DFT results

- Na9GdGe4S12 [C2]: DFT (r2SCAN) opposite-spin valence band edge below the VBM 0.00 eV, opposite-spin CBM relative to the overall CBM 0.06 eV
- CsIn2PuCl6 [C2]: r2SCAN+U opposite-spin valence band edge below the VBM 0.54 eV, opposite-spin CBM relative to the overall CBM 1.21 eV
- Ba2GdCl7 [P21/c]: r2SCAN+rVV10 opposite-spin valence band edge below the VBM 0.03 eV, opposite-spin CBM relative to the overall CBM 1.16 eV
- RuLiRbCl6 [P312, No. 149]: r2SCAN+rVV10 opposite-spin valence band edge below the VBM 0.59 eV, opposite-spin CBM relative to the overall CBM 1.47 eV
- SnCrO4 [C2/m, No. 12]: r2SCAN+U opposite-spin valence band edge below the VBM 0.48 eV, opposite-spin CBM relative to the overall CBM 2.06 eV
- SnNpTlBr6 [P-31c, No. 163]: r2SCAN+U opposite-spin valence band edge below the VBM 0.37 eV, opposite-spin CBM relative to the overall CBM 0.43 eV
- Cs2PdAuO4 [Amm2]: DFT (r2SCAN) opposite-spin valence band edge below the VBM 0.22 eV, opposite-spin CBM relative to the overall CBM 1.80 eV
- Tl2GaCrF6 [Pmmn]: r2SCAN+U opposite-spin valence band edge below the VBM 0.04 eV, opposite-spin CBM relative to the overall CBM 0.24 eV
- C20H28CuNa2O26 [C2/m, No. 12]: r2SCAN+rVV10 opposite-spin valence band edge below the VBM 0.70 eV, opposite-spin CBM relative to the overall CBM 0.31 eV
- Na2MnCO7P [P2_1/m, No. 11]: r2SCAN+U opposite-spin valence band edge below the VBM 0.98 eV, opposite-spin CBM relative to the overall CBM 2.49 eV
- Cu3Mg(OH)6Cl2 [P-3m1]: r2SCAN+U+rVV10 opposite-spin valence band edge below the VBM 0.34 eV, opposite-spin CBM relative to the overall CBM 2.03 eV
- CePaSi2O8 [I-4m2]: DFT (r2SCAN) opposite-spin valence band edge below the VBM 3.22 eV, opposite-spin CBM relative to the overall CBM 0.33 eV
- W6NaCCl18 [P1, No. 1]: r2SCAN+U+rVV10 opposite-spin valence band edge below the VBM 0.17 eV, opposite-spin CBM relative to the overall CBM 0.00 eV
- TlPbTiBr6 [P1]: r2SCAN+U+rVV10 opposite-spin valence band edge below the VBM 0.79 eV, opposite-spin CBM relative to the overall CBM 0.57 eV
- RbPu3F10 [C2/m]: r2SCAN+U opposite-spin valence band edge below the VBM 4.47 eV, opposite-spin CBM relative to the overall CBM 1.24 eV
- NbVO4 [I41/a]: r2SCAN+U opposite-spin valence band edge below the VBM 1.82 eV, opposite-spin CBM relative to the overall CBM 0.31 eV
- NbRb2Cl6 [Fm-3m, No. 225]: r2SCAN+rVV10 opposite-spin valence band edge below the VBM 2.44 eV, opposite-spin CBM relative to the overall CBM 0.46 eV
- Li4Ni3SnO8 [C2/m]: r2SCAN+U opposite-spin valence band edge below the VBM 0.88 eV, opposite-spin CBM relative to the overall CBM 1.57 eV
- Fe6O5F7 [P1, No. 1]: r2SCAN+U opposite-spin valence band edge below the VBM 1.10 eV, opposite-spin CBM relative to the overall CBM 0.01 eV
- Pu3NaRb4O8 [C2/m, No. 12]: r2SCAN+U opposite-spin valence band edge below the VBM 2.59 eV, opposite-spin CBM relative to the overall CBM 1.40 eV
- VGaO3 [Pnma, No. 62]: r2SCAN+U opposite-spin valence band edge below the VBM 1.66 eV, opposite-spin CBM relative to the overall CBM 0.78 eV
- ZnV3O7 [Pnma]: r2SCAN+U opposite-spin valence band edge below the VBM 1.88 eV, opposite-spin CBM relative to the overall CBM 0.58 eV
- PuSr3N4 [Fmm2, No. 42]: DFT (r2SCAN) opposite-spin valence band edge below the VBM 0.59 eV, opposite-spin CBM relative to the overall CBM 1.04 eV
- ZnFe3O(PO4)3 [P21/m]: r2SCAN+U opposite-spin valence band edge below the VBM 0.11 eV, opposite-spin CBM relative to the overall CBM 0.42 eV
- MgRhF6 [R-3]: DFT (r2SCAN) opposite-spin valence band edge below the VBM 0.35 eV, opposite-spin CBM relative to the overall CBM 2.26 eV
- MnBi2Na3S6 [C2/m, No. 12]: DFT (r2SCAN) opposite-spin valence band edge below the VBM 0.14 eV, opposite-spin CBM relative to the overall CBM 1.85 eV
- UCaTlCl6 [P-31c, No. 163]: r2SCAN+U opposite-spin valence band edge below the VBM 2.44 eV, opposite-spin CBM relative to the overall CBM 0.33 eV
- Re2CuBa4O12 [C2/m, No. 12]: r2SCAN+U opposite-spin valence band edge below the VBM 0.01 eV, opposite-spin CBM relative to the overall CBM 0.20 eV
- LiCmCl4 [I4_1/a, No. 88]: DFT (r2SCAN) opposite-spin valence band edge below the VBM 0.15 eV, opposite-spin CBM relative to the overall CBM 1.23 eV
- TiAmSbO6 [P312, No. 149]: DFT (r2SCAN) opposite-spin valence band edge below the VBM 2.16 eV, opposite-spin CBM relative to the overall CBM 0.80 eV
- NpPtCaO6 [P-31c, No. 163]: DFT (r2SCAN) opposite-spin valence band edge below the VBM 0.03 eV, opposite-spin CBM relative to the overall CBM 0.09 eV
- WInMg2O6 [P1, No. 1]: r2SCAN+U opposite-spin valence band edge below the VBM 2.18 eV, opposite-spin CBM relative to the overall CBM 0.43 eV